| compound | symmetry | system | theory | result |
|---|---|---|---|---|
| C14 HfFe2 | P6_3/mmc | - | r²SCAN | volume 14.5 Å³/atom |
| AuHfTiO5 | P2_1/c | - | r2SCAN+U | D_calc 8.34 g/cm^3; decomposition energy (negative if stable) 88 meV per atom |
| Ba2Y2S5 | C2/m | - | r²SCAN | formation energy per atom -2.38 eV/atom |
| Ti5Fe3C | P4/mmm | - | r²SCAN | largest site-resolved magnetic moment 1.33 Bohr magnetons; net magnetization 0.00 T; absolute value of the spin polarization at E_F 8 % |
| cubic perovskite SrVO3 | - | - | PBEsol+DMFT at 600 K | magnetic-ion share of the DMFT DOS at the gap edge where that share is smaller (0 if gapless or if a wide band sets the gap) 0.00 % |
| SrMoC | P4/nmm | - | r²SCAN | volume 26.1 Å³/atom |
| V2AuGe | P-1 | - | r²SCAN | D_calc 10.29 g/cm^3; decomposition energy (negative if stable) 44 meV per atom; cohesion energy 4.44 eV/atom; DOS(E_F) 0.43 per eV per atom |
| molybdenum difluoride dioxide | P6_3 | - | r2SCAN+rVV10 | volume 16.2 Å³/atom |
| RuTaO5 | Pbam | - | r²SCAN | rigidity modulus 104 GPa; E-modulus 267 GPa |
| NiInO3 | R3 | - | r2SCAN+U | largest site-resolved magnetic moment 1.56 Bohr magnetons; net magnetization 0.22 T; energy of the lowest non-ferromagnetic order relative to the ferromagnetic state 16 meV per magnetic atom |
| Be2V(PO4)2 | P-3 | - | r2SCAN+U | volume 10.2 Å³/atom |
| TiGa3Si2 | Pmm2 | - | r²SCAN | net magnetic moment μ 0.00 μB/atom |
| Co2TaO6 | P42/mnm | - | r²SCAN | rigidity modulus 116 GPa; E-modulus 302 GPa |
| V2CS2 | P-3m1 | - | r²SCAN | rigidity modulus 42 GPa; E-modulus 101 GPa |
| V6C5 | P3_112 | - | PBEsol+DMFT at 600 K with a fixed double counting | magnetic-ion share of the DMFT DOS at the gap edge where that share is smaller (0 if gapless or if a wide band sets the gap) 0.00 % |
| thiospinel CuFeCr4S8 | - | - | spin-polarised G0W0 from HSE06 | E(lowest unoccupied d) − E_CBM (G₀W₀/HSE06) 0.00 eV |
| HfTaMoSe6 | P312 | - | r2SCAN+rVV10 | D_calc 7.38 g/cm^3; decomposition energy (negative if stable) 27 meV per atom; cohesion energy 5.19 eV/atom; DOS(E_F) 0.16 per eV per atom |
| AlRuO4 | P2_1/c | - | HSE | calculated direct band gap 1.84 eV |
| molybdenum monoxide | P2_1/m | - | r²SCAN | largest site-resolved magnetic moment 0.32 Bohr magnetons; net magnetization 0.00 T; absolute value of the spin polarization at E_F 0.00 %; energy of the lowest non-ferromagnetic order relative to the ferromagnetic state -8 meV per magnetic atom |
| CoGa2VTe6 | C2/m | - | r2SCAN+rVV10 | volume 27.4 Å³/atom |
| MnBeSi | P21/m | - | r²SCAN | formation energy per atom -0.04 eV/atom |
| Li3Sb | Fm-3m | - | diffusion Monte Carlo on cohesion (with LDA's fixed nodes) | DMC cohesive energy 2.57 eV/atom |
| Ir2Zn3Sn5 | P-3 | - | r²SCAN | volume 21.2 Å³/atom |
| NaMgSiF7 | Imma | - | r²SCAN | D_calc 2.73 g/cm^3; decomposition energy (negative if stable) 24 meV per atom; cohesion energy 4.86 eV/atom |
| BiSbS | C2/m | - | r2SCAN+rVV10 | formation energy per atom -0.20 eV/atom |
| InGaSe2 | R3m | - | r2SCAN+rVV10 | formation energy per atom -0.64 eV/atom |
| Cu2(SeO4)F2 | Ccce | - | r2SCAN+rVV10 | volume 12.4 Å³/atom |
| K2Zn7Po4 | P2/m | without spin polarization | r²SCAN | formation energy per atom -0.22 eV/atom |
| AuGaHfO3 | Pbca | - | r²SCAN | D_calc 10.27 g/cm^3; decomposition energy (negative if stable) 79 meV per atom; cohesion energy 5.95 eV/atom |
| Ti4VMoC3N3 | P6_3/mmc | - | r²SCAN | D_calc 5.96 g/cm^3; decomposition energy (negative if stable) 36 meV per atom; cohesion energy 6.77 eV/atom; DOS(E_F) 0.38 per eV per atom |
| K3MnGa2O6(OH)4 | P1 | - | r²SCAN | rigidity modulus 9 GPa; E-modulus 25 GPa |
| BaCoTe3 | P2_1/c | - | r²SCAN | volume 31.5 Å³/atom |